{"compound": "Ti3Ni2Zn", "space_group": "P4/mmm", "system": "+2.25% shear strain between [001] and [110]", "method": "r2SCAN", "near-Fermi-level density of states (DOS, window half-width ≈ 0.2 eV) [states/eV per atom]": 1.250, "E_strained − E_unstrained [meV/atom]": 1.204, "shear stress τ [GPa]": 1.217}
{"compound": "monoclinic MgAg₂GeSe₄", "space_group": "No. 5", "method": "r²SCAN+rVV10", "strong-absorption edge at α = 10 × 10⁴ cm⁻¹ [eV]": 1.922, "reflectance R at λ = 589 nm [%]": 31.61, "RI at 589 nm": 3.178, "extinction coefficient k at 589 nm": 1.063, "RI at 193 nm": 2.403, "extinction coefficient k at 193 nm": 1.791}
{"compound": "tetragonal Ta₄PdCu", "space_group": "No. 123", "method": "PBEsol", "atomic volume [Å^3/atom]": 16.1}
{"compound": "IrCo5", "space_group": "P-62m", "system": "+3.6% shear strain between [1-100] and [0001]", "method": "r²SCAN-L", "net magnetization [μB per atom]": 1.48}